According to optPBE-vdW, GeSb4Se7 (P-3m1) (+3% shear strain between [1-100] and [0001]) has a lowest optical-branch frequency at the BZ center (negative for an imaginary mode) of 11.88 cm^-1. According to LAK, ordered AlAs₀.₂₅Sb₀.₇₅ (Amm2, No. 38) has a calculated direct band gap of 1.100 eV. At the optB86b-vdW level, Cs₂SrMg₂S₄ (C2/m, No. 12) (-0.8% (001) biaxial strain) shows a calculated bandgap of 2.69 eV. According to r2SCAN, YCu₂Al₃ (P6/mmm, No. 191) (+3% [0001]/[112̄0] shear strain) (remark: without LO-TO splitting) has a top zone-centre optical mode of 472 cm^-1. At the PBEsol level, PbNbO₃ (Pm3̄m, No. 221) shows a ρ of 8.773 g cm⁻³, a mean NN distance of 2.187 Å, an a-axis lattice constant of 4.039 Å and an average Pb-site bond length (12 nearest neighbors) of 2.856 Å. According to optB88-vdW, SrIn₂Ag₃ (P6/mmm, No. 191) has a density of states within about 0.2 eV of the Fermi energy of 0.459 states/eV per atom. According to HSE06, ScAlN2 (P4/mmm) (+1.2% biaxial strain in the (001) plane) has a calculated direct band gap of 1.862 eV, a strain energy of 3.853 meV/atom and a mean in-plane normal stress in the tension-positive convention of 5.184 GPa. At the LDA level, HfPtS₄ (P3̄m1, No. 164) shows a volume per atom of 19.1 Å³/atom. At the PBEsol level, ordered In₀.₆Ga₀.₄As₀.₂P₀.₈ (Imm2, No. 44) shows a calculated direct band gap of 0.576 eV. According to rVV10, NbReSeTe₃ (P3m1, No. 156) has a volume per atom of 25.9 Å³/atom. At the r2SCAN level, ZnSnPAs (I212121) shows a volume per atom of 23.9 Å³/atom. According to PET-OMAD-S (machine-learned potential), Hf₂Ir₂BiSb (P4̄m2, No. 115) has a formation energy per atom of -0.73 eV atom⁻¹. At the HSE06 level, RbScZnBrCl₅ (P1, No. 1) shows an average distance between Cl and its 2 nearest neighbours of 2.490 Å. According to MACE-MPA-0 (machine-learned potential), RbTlO (R3m) has a formation energy per atom of -0.97 eV atom⁻¹. At the r2SCAN level, Pd₂In₃ (P3̄m1, No. 164) (-1.6% (0001) biaxial strain) (remark: doubtful: the k-mesh, or the interpolation on it, may be too coarse; without LO-TO splitting) shows a top zone-centre optical mode of 184 cm^-1. According to PET-OMat-S (machine-learned potential), Y₂RuCoZn (Imm2, No. 44) (remark: without LO-TO splitting) has a top zone-centre optical mode of 201 cm^-1.